{"compound": "Pb4CdSe5", "space_group": "R-3m", "method": "HSE06", "lattice constant a [Å]": 4.292, "lattice constant c [Å]": 52.54, "density [g/cm³]": 7.940, "mean distance to the nearest neighbour [Å]": 3.016}
{"compound": "Na2NiCrF7", "space_group": "Imma", "method": "r2SCAN", "largest spin moment on one atom [μB]": 2.883}